monoclinic hafnium oxide, Si–Y defect pair (Si<sub>Hf</sub>–Y<sub>Hf</sub>) by PBE0 (remark: some electrons of Si_Hf–Y_Hf(-3) may be the host's own; some electrons of Si_Hf(-2) may be the host's own) → association energy for (Si<sub>Hf</sub>-Y<sub>Hf</sub>)<sup>-3</sup> from Si<sub>Hf</sub><sup>-2</sup> + Y<sub>Hf</sub><sup>-1</sup> (isolated defects minus complex) -0.15 eV